Calculated properties

K2Ga2Se3 in C2/m was studied in r2SCAN + SOC, where its valence-band spin splitting Δ_v equals 0.00 meV, its coefficient α of the SOC-induced valence-band spin splitting equals 0.00 eV Å, its conduction-band spin splitting Δ_c equals 0.00 meV and its spin-splitting coefficient α_CB equals 0.00 eV Å.

Experiment gives C (diamond, Fd-3m) a hole mass of 0.75 m_e (298 K) and a hole mass of 1.1 m_e (single crystal, 1e+16 carriers per cm³, 300 K, type IIb, p-type, optical). Within r2SCAN+rVV10, C in Immm is found to have a hole effective mass along the a axis of 0.81 m_e, a hole effective mass along b of 0.82 m_e and a hole effective mass along c of 1.3 m_e.

Within r2SCAN+U, Mg5Ni3O8 in R-3m is found to have a ΔE to next VB (same spin) of 0.00 eV.

CaMgSnCl6 in P-31c was studied in r2SCAN+rVV10 shifted to the HSE06 gap, where its n_o(589 nm) equals 1.94 and its real part of the refractive index for E ∥ c at 589 nm equals 1.92.

Within r2SCAN+rVV10, RbLaCdTe3 in Cmcm is found to have a cadmium 4d band centre (filled states only, valence band top at zero) of -8.29 eV, a per-atom electron population of the occupied Te(5s) states of 1.8, a tellurium 5s band centre (filled states only, valence band top at zero) of -10.06 eV, a per-atom electron population of the occupied Te(5p) states of 4.8 and a tellurium 5p band centre (filled states only, valence band top at zero) of -1.45 eV.

ordered Cs0.5K1.5CdSn in Pm was studied in DFT-r2SCAN, where its per-atom electron population of the occupied Cs(5p) states equals 6.0, its cesium 5p band centre (filled states only, valence band top at zero) equals -9.91 eV, its per-atom electron population of the occupied K(3p) states equals 6.0, its potassium 3p band centre (filled states only, valence band top at zero) equals -15.39 eV, its per-atom electron population of the occupied Cd(4d) states equals 10 and its cadmium 4d band centre (filled states only, valence band top at zero) equals -8.90 eV.

Within DFT-HSE06, Cs4AuBr3 in Cmmm is found to have a calculated VBM–CBM gap of 3.96 eV.

Within DFT-r2SCAN, CeCu6O8Br in Fm-3m is found to have a modulus of the oxygen nuclear quadrupole coupling e²Qq/h of 5.93 MHz, a highest zero-field quadrupole resonance frequency of the O nuclei of 1.77 MHz, a zz component of the Br electric-field-gradient tensor in its principal axis system of -0.66 ×10²¹ V/m², an electric field gradient asymmetry η at the bromine nucleus of 0.00, a modulus of the bromine nuclear quadrupole coupling e²Qq/h of 4.95 MHz and a highest zero-field quadrupole resonance frequency of the Br nuclei of 2.47 MHz.

Within DFT-r2SCAN, FrAuSn2 in Cmcm is found to have an imaginary dielectric function ε_2 (interband only) at 3 eV of 14 and an imaginary dielectric function ε_2 (interband only) at 5 eV of 4.0.

Within r2SCAN+rVV10, Fr2RbAsCl6 in Fm-3m is found to have an average Bader volume per Fr atom of 46.4 Å³, an average Bader volume per Rb atom of 25.0 Å³, an average Bader volume per As atom of 13.6 Å³ and an average Bader volume per Cl atom of 34.3 Å³.

C13H19NO4S in P21 was studied in r2SCAN + SOC, where its valence-band spin splitting Δ_v equals 0.00 meV and its conduction-band spin splitting Δ_c equals 0.00 meV.

Within r2SCAN+rVV10, ordered CdBr1.5Cl0.5 in Pm is found to have a m_e* of 0.32 m_e.